Simulation summary

the reaction Ir(acac)* → Ir* + acac* on Ir(111), acac: acetylacetonate by RPBE//rev-vdW-DF2 => activation energy from the adsorbed reactant 1.36 eV
reaction AlH(iPr-amd)* → Al(iPr-amd)* + H* on Al/Co-terminated CoAl(110), iPr-amd: N,N'-diisopropylacetamidinate by rev-vdW-DF2 (remark: this method missed its lab check; the program warned about an electronic state) => activation energy from the adsorbed reactant 0.05 eV
*CH2C(O)CCHCHC → *CHC(O)CCHCHC + *H over Rh(211) by optB88-vdW//rev-vdW-DF2 (remark: the same calculation in rev-vdW-DF2 missed its lab check) => activation energy from the adsorbed reactant 0.95 eV
dissociation of adsorbed C2H6 into 2 adsorbed CH3 on the Si-terminated NiSi2(111) surface by RPBE//rev-vdW-DF2 (remark: the reactant is unbound in this method, so this means little) => activation energy from the adsorbed reactant 2.21 eV
formation of cyclo[CH(SiI)CHCHCHCH]* and I* from cyclo[CH(SiI2)CHCHCHCH]* on the Si termination of MnP-type RhSi(011) (lattice constants b < a < c) by rev-vdW-DF2 (remark: this method missed its lab check) => activation energy from the adsorbed reactant 0.22 eV
*MoF2 → *MoF + *F over Mo(110) by r2SCAN+rVV10//rev-vdW-DF2 (remark: the same calculation in rev-vdW-DF2 missed its lab check) => activation energy from the adsorbed reactant 0.94 eV
CH2CNCH(ads) → CH2CNC(ads) + H(ads) on Al-terminated RuAl(100) by rev-vdW-DF2 (remark: this method missed its lab check; the program warned about an electronic state; the barrier may be far too high, as the path may not begin at the reactant's lowest pose) => activation energy from the adsorbed reactant 1.42 eV
reaction Ru(PhEt)* → Ru(cyclo[C(CHCH3)CHCHCHCHCH])* + H* on Ru(0001), PhEt: ethylbenzene by rev-vdW-DF2 (remark: this method missed its lab check) => activation energy from the adsorbed reactant 0.78 eV
reaction Al(N(CH3)2)2(Cp)* → Al(N(CH3)2)(Cp)* + N(CH3)2* on Al-terminated Al3Ti(110) by RPBE//rev-vdW-DF2 => activation energy from the adsorbed reactant 0.36 eV, saddle-point energy with respect to the gaseous reactant -0.38 eV
Si3H8(a) → SiH3SiH2(a) + SiH3(a), CoSi(100), Co/Si termination by optB88-vdW//rev-vdW-DF2 (remark: the same calculation in rev-vdW-DF2 missed its lab check; an adsorbate has partly split; it probably has a faster way to split) => activation energy from the adsorbed reactant 0.37 eV
surface decomposition of SiHCl2* to SiHCl* + Cl* on the Si termination of TiSi2(111) in the C54 phase by optB88-vdW//rev-vdW-DF2 (remark: the same calculation in rev-vdW-DF2 missed its lab check) => activation energy from the adsorbed reactant 0.18 eV
the reaction Ta(NH3)F5* → Ta(NH2)F5* + H* on N-terminated ε-TaN(10-11) by r2SCAN+rVV10//rev-vdW-DF2 (remark: the same calculation in rev-vdW-DF2 missed its lab check; the barrier may be far too high, as the path may not begin at the reactant's lowest pose) => activation energy from the adsorbed reactant 1.76 eV
reaction CHNH2* → NH2* + CH* on Mo/Si-terminated tetragonal MoSi2(110) by r2SCAN+rVV10//rev-vdW-DF2 (remark: the same calculation in rev-vdW-DF2 missed its lab check) => activation energy from the adsorbed reactant 0.55 eV
Ti(NH2)I4* → Ti(NH2)I3* + I* on N/Ti-terminated TiN(100) by optB88-vdW//rev-vdW-DF2 (remark: the same calculation in rev-vdW-DF2 missed its lab check) => activation energy from the adsorbed reactant 0.26 eV
the reaction Ni(PF3)4* → Ni(PF3)3* + PF3* on Al/Ni-terminated NiAl(110) precovered with 12.2 Al per nm², 1.64 nm² cell by rev-vdW-DF2 (remark: this method missed its lab check on clean surfaces' barriers) => activation energy from the adsorbed reactant 1.01 eV, saddle-point energy with respect to the gaseous reactant 0.53 eV, change in transition-state energy from the clean surface, with both energies relative to the gas -0.31 eV
HCl* → Cl* + H* on the Si-terminated PtSi(011) surface (b < a < c setting) by rev-vdW-DF2 (remark: this method missed its lab check) => activation energy from the adsorbed reactant 0.14 eV, saddle-point energy with respect to the gaseous reactant -0.11 eV